First-principles data

ωB97M-V/SMD//B3LYP-D4 gives the aqueous cleavage of the Mo-O bond of MoO2(OH)-OMoO2OH (a cluster model of MoO3) by H2SO4 (3 further explicit waters, etchant at 1 mol/L, its parts already together, a path on which the metal first binds the new group) (remark: this method missed its lab check; rough, as its top isn't a saddle; the metal has fewer neighbors than in many solids, so may react far more easily than its film; the metal may hold too few waters; ωB97M-V's barriers on metals are below measured ones; forms with a further bridge, which can be much lower, were left out) a gas-phase electronic contribution to ΔG‡ at 25 °C of 170.0 kJ mol⁻¹, a ΔΔG‡_solv (continuum model, 25 °C) of -104.0 kJ mol⁻¹, a ZPE correction to the activation free energy at 25 °C of -10.1 kJ mol⁻¹, a thermal correction to ΔH‡ at 25 °C (ZPE not included) of 2.8 kJ mol⁻¹ and a −TΔ‡S (25 °C) of -8.6 kJ mol⁻¹. HSE06 predicts that YB2C2 (space group P4/mbm) (r2SCAN structure) has a Fermi velocity averaged over the Fermi surface of 9.30 ×10⁵ m/s. r2SCAN+rVV10 predicts that Pca2_1 ZrO2:(Gd,Ti) with 12.5% Gd and 6.25% Ti on the cation sublattice and 3.12% charge-compensating V_O on the O sublattice (stress-free, one Zr26Gd4Ti2O62 SQS, most favourable unconstrained ferroelectric reversal path identified in a cell of 32 f.u.) (remark: the polar phase is strongly distorted; 4f levels left out) has a volume per cation at the transition state of 34.50 Å³ and a calculated energy gap (at the transition state) of 3.36 eV. rev-vdW-DF2 gives CH adsorbed on Al/Rh-terminated RhAl(110) a sum of net atomic Bader charges over the adsorbate of -1.42 e, a Δφ on adsorption at 1.01 nm² per adsorbate of -0.10 eV and a top harmonic vibrational frequency of the adsorbed species of 2990 cm⁻¹.